DFT results

Calculations on the reaction O-H* + Si(OH)(OtBu)3 → O-Si(OtBu)3* + H2O (Si(OH)(OtBu)3 = tris(tert-butoxy)(hydroxy)silane) on methylated amorphous SiO2 with 2.8 Si-CH3/nm² and 1.4 OH/nm² (model of SiOCH) (1.45 nm² supercell, gas pressure 10 Pa) with transition-state theory on ωB97M-V//r²SCAN+rVV10 (remark: r2SCAN+rVV10 missed its lab check on sticking probabilities; one patch of a glass that a learned potential made; the slab may have a lower form; with estimated vibrations) yield a log10 of the net rate per site in s⁻¹, ignoring competing reactions (150 °C) of -10.6, a log10 of the net rate per site in s⁻¹, ignoring competing reactions (250 °C) of -9.4, a log10 of the net rate per site in s⁻¹, ignoring competing reactions (350 °C) of -8.6 and a log10 of the net rate per site in s⁻¹, ignoring competing reactions (450 °C) of -7.9.
With r²SCAN+rVV10, we obtain for layered hexagonal (held flat) ZnO with Mg on 50% of the cation sites, with the dopants filling adjacent basal planes in turn (stress-free, Zn24Mg24O48 cell) (remark: not checked against measurements) an energy relative to the wurtzite phase of 1.7 meV per formula unit.
Calculations on the splitting of surface-bound Si2H6 into 2 surface-bound SiH3 fragments on the ruthenium/silicon-terminated (110) face of CsCl-type RuSi with RPBE//rev-vdW-DF2 (remark: it probably has a faster way to split) yield an energy of the transition state relative to the gas-phase reactant of -0.84 eV.
With GGA-PBEsol, we obtain for scandium trialuminide [Pm-3m] (remark: not checked against measurements) a Schottky defect formation energy per formula unit (defects far apart) of 5.16 eV, an antisite pair formation energy (defects far apart) of 3.35 eV, a Al Frenkel pair formation energy (defects far apart) of 4.50 eV and a Sc Frenkel pair formation energy (defects far apart) of 5.78 eV.
Calculations on the reaction C2H4* → 2 CH2* on Ru(10-15) with RPBE//rev-vdW-DF2 (remark: not checked against measurements) yield a reaction energy (each species adsorbed separately) of 0.36 eV.
With r²SCAN, we obtain for AlCTi2 [P63/mmc] a mean Bader charge of Ti of 1.42 e, a mean Bader charge of Al of -0.82 e and a mean Bader charge of C of -2.02 e.
With r²SCAN, we obtain for Zn migration by the vacancy mechanism in hexagonal La2O3 [P-3m1] (path: the lowest for long-range travel within one plane, on La's site, paired with a vacancy of La, charge -4) (remark: the pair may not be bound; not checked against measurements) a migration barrier of 1.39 eV.
With PBEsol ΔSCF on r²SCAN geometries, we obtain for O on N's site next to interstitial H in wurtzite GaN [P63mc] (charge 0, atom: N with 4 Ga at 1.92 to 1.96 Å, 2.4 Å from the defect) (remark: such values missed their lab check) a core-level N 1s binding-energy shift (relative to the perfect crystal) of -0.26 eV.
Calculations on an excess K atom in non-crystalline TiSi2O6 (charge state +1, E_F at midgap, averaged over the lowest-energy site of each cell) with DD-PBE0 on r²SCAN geometries (remark: not checked against measurements; a learned potential made the glass) yield a solution energy (against a free K atom) of -4.54 eV.
Calculations on w-AlN:(Zn,O) with Zn substituting 4.17% of cations and O substituting 4.17% of anions (0 GPa, Al46Zn2N46O2 quasirandom supercell, single configuration) with r²SCAN+rVV10 (remark: this method missed its lab check) yield an optical permittivity perpendicular to c of 4.19 and an optical permittivity along c of 4.38.
With HSE, we obtain for Na-for-W substitution in a freestanding 2H-phase WSe2 monolayer (remark: such values missed their lab check) a transition level above valence band (+1/0) of 0.16 eV, a transition level below conduction band (+1/0) of 1.92 eV, a transition level relative to the vacuum level (+1/0) of -5.32 eV, a transition level above valence band (0/-1) of 1.00 eV, a transition level below conduction band (0/-1) of 1.07 eV and a transition level relative to the vacuum level (0/-1) of -4.47 eV.
With GGA-PBEsol, we obtain for an adatom of silicon on the CuAl2-type Hf2Si(101) surface terminated by both Hf and Si atoms (bulk-terminated, minimum-surface-energy termination) (remark: not checked against measurements; this ideal face wouldn't be stable in equilibrium) an effective formation energy (against the bulk, stoichiometric crystal at 300 °C) of -0.83 eV.